{"formula": "(100) surface of tetragonal (P42/nmc) Hf0.5Zr0.5O2", "case": "indexed on the primitive cell, with water at a chemical potential of -1.0 eV from a free molecule's energy at 0 K, lowest termination found", "xc": "r2SCAN+rVV10", "remark": "not checked against measurements", "water coverage [H2O per nm²]": 5.4}